Calculated properties

WSi2 in I4/mmm, tin diffusion by exchange with a vacancy, substituting for Si, as a complex with a vacant Si site / PBEsol on r2SCAN geometries (remark: not checked against measurements; may not be converged with the cell's size) / solute-vacancy binding energy (positive if they attract): 0.50 eV
cubic Sc2O3 in Ia-3, complex of oxygen-site fluorine and an oxygen-site vacancy (FO–VO), most stable geometry for each charge state / hybrid DFT (HSE06) (remark: the supercell may bias an open shell's anisotropy; its two charges lie on unlike sites or axes; not checked against measurements) / transition level above the valence band top at a hydrostatic volume change of -1.5% (0/-1): 5.507 eV / transition level above the valence band top at a hydrostatic volume change of +1.5% (0/-1): 5.392 eV / transition level above the valence band top at -2% biaxial strain in the (001) plane in the most favourable orientation (0/-1): 5.533 eV / transition level above the valence band top at +2% biaxial strain in the (001) plane in the most favourable orientation (0/-1): 5.327 eV / transition level above the valence band top at -1% strain under uniaxial stress along [110] in the most favourable orientation (0/-1): 5.452 eV / transition level above the valence band top at +1% strain under uniaxial stress along [110] in the most favourable orientation (0/-1): 5.406 eV